Computed values

We ran HISS on a Mg substitutional on Zn adjacent to a vacant O site in wurtzite ZnO (spin magnetic moments of 1 and 0 μB in charge states +1 and 0, respectively) (remark: one charge is never the lowest (negative U); the pair isn't bound at some charges) and found that its generalized coordinate change ΔQ, charge states +1/0 is 5.21 amu^½ Å and its max. atomic displacement, +1/0 is 0.34 Å.

We ran DD-r²SCAN on an Al substitutional on B in h-BN (spin magnetic moments of 0 and 1 μB in charge states 0 and -1, respectively) (remark: one charge is never the lowest (negative U)) and found that its generalized coordinate change ΔQ, charge states 0/-1 is 5.46 amu^½ Å and its max. atomic displacement, 0/-1 is 0.61 Å.

We ran r2SCAN on an As substitutional on Al in α-Al2O3 (spin magnetic moments of 0 and 1 μB in charge states +2 and +1, respectively) (remark: one charge is never the lowest (negative U)) and found that its generalized coordinate change ΔQ, charge states +2/+1 is 1.68 amu^½ Å and its max. atomic displacement, +2/+1 is 0.17 Å.

When H interstitial near the o-HfO2(100)/a-SiO2 interface (depth 4.0 Å in o-HfO2 (from interface 2), 1 O neighbours at q = +1, 3 Hf neighbours at q = -2) is calculated with HSE06 (remark: one site in one model; this method missed its lab check; includes rebonding), the offset ΔQ of the potential energy minima in the configuration coordinate diagram, +1/-1 is 8.5 amu^½ Å.

We ran HSE06 on Bi on a lattice site adjacent to F in an interstitial position in diamond cubic Si (spin magnetic moments of 0 and 1 μB in charge states +2 and +1, respectively) (remark: one charge is never the lowest (negative U); the pair isn't bound at some charges) and found that its generalized coordinate change ΔQ, charge states +2/+1 is 1.85 amu^½ Å and its max. atomic displacement, +2/+1 is 0.22 Å.

We ran HSE06+D3(BJ) on interstitial oxygen near the interface between amorphous Al2O3 and monolayer MoS2 (0.4 Å into the monolayer MoS2 from interface 1, bonded to 1 S at charge 0, bonded to 2 Al + 1 H at charge -2) (remark: one site in one model; one charge is only metastable; includes a wider rearrangement of the stack; the defect moves or rebonds away from this site; not converged with the cell's size; its depth differs with its charge; this method missed its lab check; includes rebonding) and found that its offset ΔQ of the potential energy minima in the configuration coordinate diagram, 0/-1 is 9.7 amu^½ Å.

We ran r2SCAN on a vacant Ga site adjacent to H in an interstitial position in beta-Ga2O3 (C2/m) (Ga site surrounded by 4 O atoms averaging 1.84 Å away, m_tot(q = +2) = 2 μB, m_tot(q = +1) = 1 μB) (remark: the same atoms are lower as another defect) and found that its generalized coordinate change ΔQ, charge states +2/+1 is 6.83 amu^½ Å and its max. atomic displacement, +2/+1 is 0.66 Å.

When C on Si's site next to Cl on C's site in 4H-SiC (P63mc) (on the hexagonal site of C and the quasi-cubic site of Si, net spin 1 μB at charge +2 and 0 μB at charge +1, in a metastable form at charge +2) is calculated with HISS, the generalized coordinate change ΔQ, charge states +2/+1 is 1.19 amu^½ Å and the max. atomic displacement, +2/+1 is 0.22 Å.

We ran r2SCAN on a Fe substitutional on Hf in HfZrO4 (Pc) (spin magnetic moments of 6 and 5 μB in charge states 0 and -1, respectively) (remark: the same atoms are lower as another defect; the spin is unsure) and found that its generalized coordinate change ΔQ, charge states 0/-1 is 2.36 amu^½ Å and its max. atomic displacement, 0/-1 is 0.18 Å.

We ran r2SCAN on an Au substitutional on Ge in rutile GeO2 (net spin moment: 0 μB for charge +1, 1 μB for charge 0, metastable defect configuration for charge 0) and found that its generalized coordinate change ΔQ, charge states +1/0 is 1.34 amu^½ Å and its max. atomic displacement, +1/0 is 0.14 Å.

We ran DD-r²SCAN on a Fe substitutional on Mg in rock-salt MgO (spin magnetic moments of 4 and 5 μB in charge states +2 and +1, respectively) and found that its generalized coordinate change ΔQ, charge states +2/+1 is 1.53 amu^½ Å and its max. atomic displacement, +2/+1 is 0.15 Å.

We ran HSE06 on an Al vacancy near the interface of Al2O3 on Al0.25Ga0.75N(0001) (0.8 Å into the Al0.25Ga0.75N from interface 1, the Ga face, (0001), of Al0.25Ga0.75N against Al2O3, at a site bonded to 3 N + 1 O) (remark: one site in one model; a metastable level; includes a wider rearrangement of the stack; not converged with the cell's size; a broken-symmetry spin state; this method missed its lab check; includes rebonding) and found that its offset ΔQ of the potential energy minima in the configuration coordinate diagram, +1/0 is 18.7 amu^½ Å.

When a vacant O site adjacent to H in an interstitial position in monoclinic HfO2 (P21/c) (O site, CN = 3 (Hf), d_avg = 2.08 Å, M = 1 μB (q = +2), 0 μB (q = +1), metastable at q = +1) is calculated with HSE06 (remark: one charge is never the lowest (negative U); the pair isn't bound at some charges), the generalized coordinate change ΔQ, charge states +2/+1 is 3.37 amu^½ Å and the max. atomic displacement, +2/+1 is 0.16 Å.

When Sb on N's site in wurtzite AlN (P63mc) (net spin 1 μB at charge +5 and 0 μB at charge +4, in a metastable form at charge +4) is calculated with DD-r²SCAN (remark: one charge is never the lowest (negative U); the spin is unsure; an unsure charge correction), the generalized coordinate change ΔQ, charge states +5/+4 is 7.49 amu^½ Å and the max. atomic displacement, +5/+4 is 0.71 Å.

When a Ni substitutional on Zr in monoclinic ZrO2 (spin magnetic moments of 1 and 2 μB in charge states -1 and -2, respectively) is calculated with DD-r²SCAN, the generalized coordinate change ΔQ, charge states -1/-2 is 2.11 amu^½ Å and the max. atomic displacement, -1/-2 is 0.22 Å.

We ran r2SCAN on Pt on a lattice site in cubic diamond (C) (spin magnetic moments of 1 and 0 μB in charge states +1 and 0, respectively) (remark: the spin is unsure) and found that its generalized coordinate change ΔQ, charge states +1/0 is 2.53 amu^½ Å and its max. atomic displacement, +1/0 is 0.16 Å.

We ran r2SCAN on a B substitutional on Be in wurtzite BeO (spin magnetic moments of 0 and 1 μB in charge states -1 and -2, respectively) (remark: it has rearranged away from the named sites; one charge is never the lowest (negative U)) and found that its generalized coordinate change ΔQ, charge states -1/-2 is 3.90 amu^½ Å and its max. atomic displacement, -1/-2 is 0.60 Å.

We ran HSE06 on substitutional As on the Al site near the interface of Al2O3 on cation-terminated In0.5Ga0.5As(001) (5.8 Å into the amorphous Al2O3 from interface 1, the upper cation-terminated (001) face of In0.5Ga0.5As against Al2O3, at a site bonded to 5 O) (remark: one site in one model; one charge is only metastable; this method missed its lab check; includes rebonding) and found that its offset ΔQ of the potential energy minima in the configuration coordinate diagram, +2/+1 is 10.8 amu^½ Å.

When S on Ge's site next to Sn on Ge's site in diamond-cubic Ge (Fd-3m) (net spin 0 μB at charge +2 and 1 μB at charge +1) is calculated with HSE06, the generalized coordinate change ΔQ, charge states +2/+1 is 1.16 amu^½ Å and the max. atomic displacement, +2/+1 is 0.04 Å.

We ran DD-r²SCAN on an Y substitutional on Zr in zircon-type ZrSiO4 (spin magnetic moments of 1 and 0 μB in charge states 0 and -1, respectively) and found that its generalized coordinate change ΔQ, charge states 0/-1 is 2.97 amu^½ Å and its max. atomic displacement, 0/-1 is 0.36 Å.

When an As substitutional on Ga in zinc-blende GaP (spin magnetic moments of 0 and 1 μB in charge states 0 and -1, respectively) is calculated with r2SCAN, the generalized coordinate change ΔQ, charge states 0/-1 is 4.85 amu^½ Å and the max. atomic displacement, 0/-1 is 0.51 Å.

We ran DD-r²SCAN on a Mg substitutional on Sn in rutile SnO2 (spin magnetic moments of 1 and 0 μB in charge states -1 and -2, respectively) and found that its generalized coordinate change ΔQ, charge states -1/-2 is 3.10 amu^½ Å and its max. atomic displacement, -1/-2 is 0.17 Å.

When a Bi substitutional on Ga in zinc-blende GaAs (F-43m) (spin magnetic moments of 0 and 1 μB in charge states +2 and +1, respectively) is calculated with r2SCAN, the generalized coordinate change ΔQ, charge states +2/+1 is 1.45 amu^½ Å and the max. atomic displacement, +2/+1 is 0.06 Å.

We ran HSE06 on an O vacancy near the interface of SiO2 on the polar faces of Al0.25Ga0.75N (interface 2 between Al0.25Ga0.75N (N face, (000-1)) and amorphous SiO2, 5.8 Å into the SiO2, 2 Si nearest neighbours) (remark: one site in one model; a nearby site is lower; a lower state of another sort isn't counted; not converged with the cell's size; this method missed its lab check; includes rebonding) and found that its offset ΔQ of the potential energy minima in the configuration coordinate diagram, +2/0 is 13.7 amu^½ Å.

When a Na substitutional on In in bixbyite In2O3 (In site surrounded by 6 O atoms averaging 2.18 Å away, m_tot(q = -1) = 1 μB, m_tot(q = -2) = 0 μB) is calculated with r2SCAN (remark: one charge is never the lowest (negative U)), the generalized coordinate change ΔQ, charge states -1/-2 is 0.96 amu^½ Å and the max. atomic displacement, -1/-2 is 0.04 Å.

We ran r2SCAN on a C substitutional on La in hexagonal La2O3 (P-3m1) (spin magnetic moments of 1 and 0 μB in charge states +2 and +1, respectively) (remark: the same atoms are lower as another defect) and found that its generalized coordinate change ΔQ, charge states +2/+1 is 3.54 amu^½ Å and its max. atomic displacement, +2/+1 is 0.25 Å.

We ran HSE06 on O interstitial close to the Si(111)/SiO2 interface (0.7 Å into Si from interface 1, 2 Si bonds at q = 0, 2 Si bonds at q = -2) (remark: one site in one model; one charge is only metastable; its rebonding leaves an atom further out short of a bond; this method missed its lab check) and found that its offset ΔQ of the potential energy minima in the configuration coordinate diagram, -1/-2 is 3.4 amu^½ Å.

When an O vacancy near the interface of amorphous SiO2 on β-Ga2O3(-201) (0.9 Å into the β-Ga2O3 from interface 2, at a site bonded to 3 Ga) is calculated with HSE06 (remark: one site in one model; not converged with the cell's size; this method missed its lab check; includes rebonding), the offset ΔQ of the potential energy minima in the configuration coordinate diagram, +2/0 is 18.1 amu^½ Å.

When interstitial H near the interface of amorphous HfO2 on monolayer MoS2 (0.2 Å into the amorphous HfO2 from interface 1, bonded to 1 O at charge +1, bonded to 1 Hf at charge -1) is calculated with HSE06+D3(BJ) (remark: one site in one model; one charge is only metastable; this method missed its lab check; includes rebonding), the offset ΔQ of the potential energy minima in the configuration coordinate diagram, +1/-1 is 12.3 amu^½ Å.

When a vacant In site adjacent to H in an interstitial position in monoclinic InGaZnO4 (P2/m) (cation-ordered structure, In site coordinated by 6 O, average distance 2.19 Å, total magnetic moment 2 μB for q = +2 and 1 μB for q = +1) is calculated with HSE06 (remark: the same atoms are lower as another defect), the generalized coordinate change ΔQ, charge states +2/+1 is 8.93 amu^½ Å and the max. atomic displacement, +2/+1 is 1.46 Å.

We ran HSE06 on N-on-O substitution near the SiO2/polar GaN interfaces (amorphous SiO2 on GaN(0001) (Ga face), interface no. 1, 0.7 Å from the interface into the SiO2, nearest neighbours 2 Ga + 1 Si) (remark: one site in one model; this method missed its lab check; includes rebonding) and found that its offset ΔQ of the potential energy minima in the configuration coordinate diagram, +1/0 is 5.2 amu^½ Å.

When a Tc substitutional on Si in beta-Si3N4 (P63/m) (spin magnetic moments of 3 and 2 μB in charge states -4 and -5, respectively) is calculated with r2SCAN (remark: one charge is never the lowest (negative U); an unsure charge correction), the generalized coordinate change ΔQ, charge states -4/-5 is 1.52 amu^½ Å and the max. atomic displacement, -4/-5 is 0.14 Å.